Computed values

Compound; Space group; Case; Method; Remark; Result
orthorhombic iridium disulphide; Pnma; conduction-band electrons; r2SCAN+SOC; The undoped crystal's own electrons and holes change the coefficient by 10 μV/K or more up to 10¹⁹ per cm³ at 600 K and up to 10²⁰ at 900 K, and the second set's often at heavier doping and lower temperature too. Those values, of which some even have their sign reversed, hang on the gap, and on giving electrons and holes the same relaxation time. r2SCAN usually makes a gap too narrow. HSE06 gives these bands a gap of 1.11 eV; "Seebeck coefficient at 300 K (doping 1e+18 per cm³) -571 μV/K; Seebeck coefficient at 300 K (doping 1e+19 per cm³) -374 μV/K; Seebeck coefficient at 300 K (doping 1e+20 per cm³) -190 μV/K; Seebeck coefficient at 300 K (doping 1e+21 per cm³) -94 μV/K"
orthorhombic ordered ZnSn₀.₅Ge₀.₅N₂; Pmn2₁; conduction-band electrons; r2SCAN+SOC; -; "Seebeck coefficient at 300 K (doping 1e+18 per cm³) -242 μV/K; Seebeck coefficient at 300 K (doping 1e+19 per cm³) -88 μV/K; Seebeck coefficient at 300 K (doping 1e+20 per cm³) -25 μV/K"
tetragonal Cs₂Pb(NO₃)₂Cl₂; I4₁/amd; p-type conduction; HSE06+SOC; -; "Seebeck coefficient at 300 K (doping 1e+18 per cm³) 464 μV/K; Seebeck coefficient at 300 K (doping 1e+19 per cm³) 266 μV/K; Seebeck coefficient at 300 K (doping 1e+20 per cm³) 80 μV/K"
hexagonal Sr₇H₁₂Cl₂; P6̄; p-type conduction; r2SCAN+SOC; -; "Seebeck coefficient at 300 K (doping 1e+18 per cm³) 726 μV/K; Seebeck coefficient at 300 K (doping 1e+19 per cm³) 527 μV/K; Seebeck coefficient at 300 K (doping 1e+20 per cm³) 331 μV/K; Seebeck coefficient at 300 K (doping 1e+21 per cm³) 141 μV/K"
tetragonal Ba₄Ti₃O₁₀; I4/mmm; conduction-band electrons; HSE06+SOC; -; "Seebeck coefficient at 300 K (doping 1e+18 per cm³) -528 μV/K; Seebeck coefficient at 300 K (doping 1e+19 per cm³) -330 μV/K; Seebeck coefficient at 300 K (doping 1e+20 per cm³) -138 μV/K; Seebeck coefficient at 300 K (doping 1e+21 per cm³) -25 μV/K"
orthorhombic La₂SnS₅; Pbam; p-type conduction; r2SCAN+SOC; The undoped crystal's own electrons and holes change the coefficient by 10 μV/K or more up to 10¹⁸ per cm³ at 300 K, up to 10¹⁹ at 600 K and up to 10²⁰ at 900 K, and the second set's often at heavier doping and lower temperature too. Those values, of which some even have their sign reversed, hang on the gap, and on giving electrons and holes the same relaxation time. r2SCAN usually makes a gap too narrow. HSE06 gives these bands a gap of 0.60 eV; "Seebeck coefficient at 300 K (doping 1e+18 per cm³) 438 μV/K; Seebeck coefficient at 300 K (doping 1e+19 per cm³) 324 μV/K; Seebeck coefficient at 300 K (doping 1e+20 per cm³) 146 μV/K; Seebeck coefficient at 300 K (doping 1e+21 per cm³) 44 μV/K"
Zn4TeSe2S; I-42m; electrons; r2SCAN+SOC; -; "Seebeck coefficient at 300 K (doping 1e+18 per cm³) -243 μV/K; Seebeck coefficient at 300 K (doping 1e+19 per cm³) -87 μV/K; Seebeck coefficient at 300 K (doping 1e+20 per cm³) -24 μV/K"
monoclinic CuInMo₂O₈; C2/c; conduction-band electrons; r2SCAN+SOC; The undoped crystal's own electrons and holes change the coefficient by 10 μV/K or more up to 10¹⁹ per cm³ at 600 K and up to 10²⁰ at 900 K, and the second set's often at heavier doping and lower temperature too. Those values hang on the gap, and on giving electrons and holes the same relaxation time. r2SCAN usually makes a gap too narrow. HSE06 gives these bands a gap of 1.18 eV; "Seebeck coefficient at 300 K (doping 1e+18 per cm³) -646 μV/K; Seebeck coefficient at 300 K (doping 1e+19 per cm³) -448 μV/K; Seebeck coefficient at 300 K (doping 1e+20 per cm³) -252 μV/K; Seebeck coefficient at 300 K (doping 1e+21 per cm³) -81 μV/K"
rhombohedral Ca₂ZrSnO₆; R3; p-type conduction; r2SCAN+SOC; The holes are so heavy that they may hop rather than move in bands, which the calculation assumes; "Seebeck coefficient at 300 K (doping 1e+18 per cm³) 819 μV/K; Seebeck coefficient at 300 K (doping 1e+19 per cm³) 621 μV/K; Seebeck coefficient at 300 K (doping 1e+20 per cm³) 422 μV/K; Seebeck coefficient at 300 K (doping 1e+21 per cm³) 225 μV/K"
In2Te5(I); Cc; holes; HSE06+SOC; -; "Seebeck coefficient at 300 K (doping 1e+18 per cm³) 544 μV/K; Seebeck coefficient at 300 K (doping 1e+19 per cm³) 348 μV/K; Seebeck coefficient at 300 K (doping 1e+20 per cm³) 169 μV/K; Seebeck coefficient at 300 K (doping 1e+21 per cm³) 41 μV/K"
cubic Sr₆Si₂NF; Fm3̄m; p-type conduction; HSE06+SOC; -; "Seebeck coefficient at 300 K (doping 1e+18 per cm³) 374 μV/K; Seebeck coefficient at 300 K (doping 1e+19 per cm³) 192 μV/K; Seebeck coefficient at 300 K (doping 1e+20 per cm³) 62 μV/K; Seebeck coefficient at 300 K (doping 1e+21 per cm³) 18 μV/K"
monoclinic ordered Rb₀.₅Na₀.₅Li₃SiO₄; C2/m; p-type conduction; HSE06+SOC; The holes are so heavy that they may hop rather than move in bands, which the calculation assumes; "Seebeck coefficient at 300 K (doping 1e+18 per cm³) 725 μV/K; Seebeck coefficient at 300 K (doping 1e+19 per cm³) 527 μV/K; Seebeck coefficient at 300 K (doping 1e+20 per cm³) 329 μV/K; Seebeck coefficient at 300 K (doping 1e+21 per cm³) 133 μV/K"
orthorhombic BaSi₆N₈; Imm2; conduction-band electrons; HSE06+SOC; -; "Seebeck coefficient at 300 K (doping 1e+18 per cm³) -574 μV/K; Seebeck coefficient at 300 K (doping 1e+19 per cm³) -376 μV/K; Seebeck coefficient at 300 K (doping 1e+20 per cm³) -188 μV/K; Seebeck coefficient at 300 K (doping 1e+21 per cm³) -48 μV/K"
orthorhombic Ba₃SnTeS₄; Cmcm; conduction-band electrons; HSE06+SOC; -; "Seebeck coefficient at 300 K (doping 1e+18 per cm³) -442 μV/K; Seebeck coefficient at 300 K (doping 1e+19 per cm³) -251 μV/K; Seebeck coefficient at 300 K (doping 1e+20 per cm³) -96 μV/K; Seebeck coefficient at 300 K (doping 1e+21 per cm³) -28 μV/K"
Li2Pd; P6/mmm; electrons; r2SCAN+SOC; The undoped crystal's own electrons and holes change the coefficient by 10 μV/K or more up to 10²¹ per cm³ at 300 K, up to 10²¹ at 600 K and up to 10²¹ at 900 K, and the second set's often at heavier doping and lower temperature too. Those values hang on the overlap, and on giving electrons and holes the same relaxation time. HSE06 gives these bands no gap; "Seebeck coefficient at 300 K (doping 1e+18 per cm³) -3 μV/K; Seebeck coefficient at 300 K (doping 1e+19 per cm³) -3 μV/K; Seebeck coefficient at 300 K (doping 1e+20 per cm³) -3 μV/K; Seebeck coefficient at 300 K (doping 1e+21 per cm³) -4 μV/K"
orthorhombic GaSnO(BO₃); Pnma; conduction-band electrons; r2SCAN+SOC; -; "Seebeck coefficient at 300 K (doping 1e+18 per cm³) -677 μV/K; Seebeck coefficient at 300 K (doping 1e+19 per cm³) -479 μV/K; Seebeck coefficient at 300 K (doping 1e+20 per cm³) -281 μV/K; Seebeck coefficient at 300 K (doping 1e+21 per cm³) -91 μV/K"
monoclinic Cs₃VO(CO₃)(O₂)₂; Cm; p-type conduction; HSE06+SOC; The holes are so heavy that they may hop rather than move in bands, which the calculation assumes; "Seebeck coefficient at 300 K (doping 1e+18 per cm³) 778 μV/K; Seebeck coefficient at 300 K (doping 1e+19 per cm³) 579 μV/K; Seebeck coefficient at 300 K (doping 1e+20 per cm³) 380 μV/K; Seebeck coefficient at 300 K (doping 1e+21 per cm³) 175 μV/K"
kesterite Cu2ZnGeS4; I-4; holes; r2SCAN+SOC; The undoped crystal's own electrons and holes change the coefficient by 10 μV/K or more up to 10¹⁸ per cm³ at 900 K, and the second set's often at heavier doping and lower temperature too. Those values hang on the gap, and on giving electrons and holes the same relaxation time. r2SCAN usually makes a gap too narrow. HSE06 gives these bands a gap of 1.91 eV; "Seebeck coefficient at 300 K (doping 1e+18 per cm³) 558 μV/K; Seebeck coefficient at 300 K (doping 1e+19 per cm³) 365 μV/K; Seebeck coefficient at 300 K (doping 1e+20 per cm³) 200 μV/K; Seebeck coefficient at 300 K (doping 1e+21 per cm³) 81 μV/K"
tetragonal Rb₂HgSnTe₄; I4̄2m; conduction-band electrons; r2SCAN+SOC; The undoped crystal's own electrons and holes change the coefficient by 10 μV/K or more up to 10¹⁸ per cm³ at 900 K, and the second set's often at heavier doping and lower temperature too. Those values hang on the gap, and on giving electrons and holes the same relaxation time. r2SCAN usually makes a gap too narrow. HSE06 gives these bands a gap of 1.00 eV; "Seebeck coefficient at 300 K (doping 1e+18 per cm³) -339 μV/K; Seebeck coefficient at 300 K (doping 1e+19 per cm³) -156 μV/K; Seebeck coefficient at 300 K (doping 1e+20 per cm³) -44 μV/K"
CaB2O4; Pbcn; holes; r2SCAN+SOC; -; "Seebeck coefficient at 300 K (doping 1e+18 per cm³) 678 μV/K; Seebeck coefficient at 300 K (doping 1e+19 per cm³) 480 μV/K; Seebeck coefficient at 300 K (doping 1e+20 per cm³) 285 μV/K; Seebeck coefficient at 300 K (doping 1e+21 per cm³) 113 μV/K"
monoclinic Bi₃AsSe₃; P2₁/m; p-type conduction; HSE06+SOC; -; "Seebeck coefficient at 300 K (doping 1e+18 per cm³) 110 μV/K; Seebeck coefficient at 300 K (doping 1e+19 per cm³) 156 μV/K; Seebeck coefficient at 300 K (doping 1e+20 per cm³) 72 μV/K; Seebeck coefficient at 300 K (doping 1e+21 per cm³) 36 μV/K"
CsLi2(NH2)3; Cmcm; holes; r2SCAN+SOC; -; "Seebeck coefficient at 300 K (doping 1e+18 per cm³) 595 μV/K; Seebeck coefficient at 300 K (doping 1e+19 per cm³) 398 μV/K; Seebeck coefficient at 300 K (doping 1e+20 per cm³) 208 μV/K; Seebeck coefficient at 300 K (doping 1e+21 per cm³) 63 μV/K"
cubic rubidium aluminate; Fd3̄m; conduction-band electrons; r2SCAN+SOC; -; "Seebeck coefficient at 300 K (doping 1e+18 per cm³) -374 μV/K; Seebeck coefficient at 300 K (doping 1e+19 per cm³) -187 μV/K; Seebeck coefficient at 300 K (doping 1e+20 per cm³) -55 μV/K"
monoclinic Ag₃In(AsO₄)₂; C2/m; conduction-band electrons; r2SCAN+SOC; The undoped crystal's own electrons and holes change the coefficient by 10 μV/K or more up to 10¹⁸ per cm³ at 900 K, and the second set's often at heavier doping and lower temperature too. Those values hang on the gap, and on giving electrons and holes the same relaxation time. r2SCAN usually makes a gap too narrow. HSE06 gives these bands a gap of 2.00 eV; "Seebeck coefficient at 300 K (doping 1e+18 per cm³) -343 μV/K; Seebeck coefficient at 300 K (doping 1e+19 per cm³) -160 μV/K; Seebeck coefficient at 300 K (doping 1e+20 per cm³) -44 μV/K"